DFT results

[r²SCAN] Fr3TeSe in P3, neutral Se-on-Te antisite (site 1 of 2), 30-atom cell: calculated widest gap near the Fermi level = 1.429 eV, calculated gap between filled and empty levels = 1.429 eV
[HSE] In3GaAl4As8 in Pm, neutral As vacancy (site 8 of 8), 32-atom cell (remark: doubtful): calculated widest gap near the Fermi level = 0.720 eV
[HISS] Zn5MgS5Se in P3m1: calculated widest gap near the Fermi level = 3.267 eV, calculated gap between filled and empty levels = 3.267 eV
[HSE] AlGa4P2As3 in Imm2, Ge atom occupying an As lattice site (GeAs) (site 2 of 3), substitution level 1/15: calculated widest gap near the Fermi level = 1.771 eV, calculated gap between filled and empty levels = 0.000 eV